Simulation summary

formula, space group, system, theory, remark, smallest-magnitude principal value of the ¹³⁹La hyperfine tensor [MHz], intermediate-magnitude principal value of the ¹³⁹La hyperfine tensor [MHz], eigenvalue of the ¹³⁹La hyperfine interaction tensor with the largest absolute value [MHz]
hexagonal lanthanum oxide, -, "yttrium substituting for lanthanum neighboring yttrium substituting for lanthanum (YLa–YLa), charge -1, spin 1/2, about C1 symmetry, nucleus: La with 7 O at 2.35 to 2.89 Å, with the most spin", HSE, the defect's images may have set the spin's place; the isotropic part lacks core polarization, 5.36, -11.1, -13.7
ordered Hf0.5Zr0.5O2, Pc, "lanthanum substituting for zirconium neighboring fluorine substituting for oxygen (LaZr–FO), polar orthorhombic phase, Hf and Zr in alternate (001) planes, charge +1, spin 1/2, on the O site with 2 Hf and 1 Zr at a mean 2.11 Å, about C1 symmetry, nucleus: La with 7 O at 2.29 to 2.94 Å and 1 F at 2.47 Å, part of the defect, 2.32 Å from the atom with the most spin", HSE, "a lower, rearranged state exists; the isotropic part lacks core polarization", 60.2, 61.1, 206